DFT results

- a shorted capacitor of polar (Pca21) Hf0.5Zr0.5O2 (001) between Mo(110) electrodes, 8 cation planes thick, ordered alloy, bcc Mo strained to fit the film, abrupt single-domain model, polarization counted from cubic fluorite, with 1/2 O removed and 1/2 N added for each outermost cation at its top interface, polarized away from the top interface: PBEsol on r2SCAN+rVV10 geometries (remark: the same calculation in HSE06 missed its lab check) electron Schottky barrier height with polarization pointing away from the interface 1.28 eV, Φ_n (P pointing toward the interface) 1.20 eV, hole Schottky barrier height with polarization pointing away from the interface 2.76 eV, hole SBH at the interface on the head side of the polarization vector 2.84 eV
- amorphous InGaZnO4 generated with a cooling rate of 270 K/ps, Ga atom (bonded to 4 O; 2.50 Å from the defect) at interstitial H (charge -1; as H on metal; nearest metals Ga at 1.7 Å, Ga at 1.8 Å, Ga at 2.5 Å, In at 2.8 Å and Ga at 3.2 Å): LAK on r2SCAN geometries (remark: such values missed their lab check; a learned potential made the glass; usually not the lowest form at this charge; includes a lasting rearrangement of the glass) ⁷¹Ga quadrupolar coupling constant C_Q 19.1 MHz